First-principles data

r2SCAN predicts that Pa3UN7 in Cmcm has a r2SCAN gap without the coupling of 1.42 eV.
r2SCAN gives Sr₂Au₄AlSn₃ in P-4m2, No. 115 a unscreened plasma energy of free electrons of 5.34 eV, a least unscreened plasma energy over polarisations of 5.15 eV, a lowest plasmon of 12.08 eV, a plasmonic quality −ε1/ε2 at 633 nm of 0.13, a sunlight absorbed by an opaque piece of 38 % and a daylight through a 10 nm film of 28 %.
r2SCAN gives Ba₆Pt₂Ag in R3, No. 146 an elastic constant (C11) of 25.8 GPa, an elastic constant (C12) of 10.5 GPa, an elastic constant (C13) of 11.5 GPa, an elastic constant (C33) of 32.9 GPa, an elastic constant (C44) of 9.0 GPa and an elastic constant (C14) of -0.5 GPa.
r2SCAN gives Au5Ga2Al2 in P-1 a resistivity times mean free path along worst axis of 18.0 ×10⁻¹⁶ Ω m².
r2SCAN with spin–orbit coupling predicts that BiCd₂PaO₆ in R3, No. 146 has a valence spin splitting of 23 meV, a valence spin splitting coefficient α of 0.24 eV Å and a conduction spin splitting of 36 meV.
r2SCAN gives Sc₂ZrCo in Cmcm, No. 63 a shear modulus of 30.4 GPa, a Young's modulus of 80.9 GPa, a Poisson ratio of 0.33, a density of 4.95 g/cm³, a hydrostatic bulk modulus of 78.0 GPa and a universal anisotropy index of 1.1.
r2SCAN predicts that Hf₂Ga₂Al₃ in C2/m, No. 12 has an elastic constant (C11) of 267 GPa, an elastic constant (C12) of 62.5 GPa, an elastic constant (C13) of 45.8 GPa, an elastic constant (C22) of 208 GPa, an elastic constant (C23) of 93.2 GPa and an elastic constant (C33) of 199 GPa.
r2SCAN+rVV10 predicts that Cs₂HgCdBr₆ in P2₁/c, No. 14 has a calculated band gap of 0.64 eV.
r2SCAN+rVV10 predicts that Ag2PSe5 in P1 has a plasma frequency of 2.21 eV, a rms Fermi velocity of 3.79 ×10⁵ m/s, a resistivity times mean free path of 39.3 ×10⁻¹⁶ Ω m², a lowest plasma frequency of 1.24 eV, a highest plasma frequency of 2.99 eV and a resistivity times mean free path along best axis of 21.5 ×10⁻¹⁶ Ω m².
r2SCAN+rVV10 gives C₂₀H₁₄MnO₁₀ in P-1, No. 2 a mean Bader basin volume (Mn) of 9.9 Å³, a mean Bader basin volume (H) of 4.8 Å³, a mean Bader basin volume (C) of 9.1 Å³ and a mean Bader basin volume (O) of 16.1 Å³.
HSE06 predicts that KAgVBr6 in C2 has a calculated least direct gap of 1.25 eV.
r2SCAN gives NdNiAl₄ in Cmcm, No. 63 an electrons per atom (filled shells, Nd 5d) of 2.6, a band centre from the Fermi level (filled shells, Nd 5d) of -2.45 eV, an electrons per atom (filled shells, Ni 3d) of 8.9, a band centre from the Fermi level (filled shells, Ni 3d) of -2.52 eV, an electrons per atom (filled shells, Al 3p) of 2.1 and a band centre from the Fermi level (filled shells, Al 3p) of -3.29 eV.